When iridium on the aluminum site in alpha-alumina [R3̄c, No. 167] (neutral, defect concentration 1 × 10²⁰ cm⁻³) is calculated with r2SCAN + T-matrix and Boltzmann transport (remark: this method missed its lab check), the mean phonon-defect scattering rate from the mass change alone (2 THz) is 4.8 ns⁻¹, the mean phonon-defect scattering rate from the mass change alone (3 THz) is 84 ns⁻¹, the mean phonon-defect scattering rate from the mass change alone (4 THz) is 570 ns⁻¹, the mean phonon-defect scattering rate from the mass change alone (6 THz) is 83 ns⁻¹, the mean phonon-defect scattering rate from the mass change alone (8 THz) is 70 ns⁻¹ and the mean phonon-defect scattering rate from the mass change alone (12 THz) is 43 ns⁻¹.